Calculated properties

At the r²SCAN+SOC level, Al₃Pt₄La₂Si (#115) shows an electronic DOS in a window of about ±0.4 eV centered on the Fermi energy of 0.552 states/eV per atom.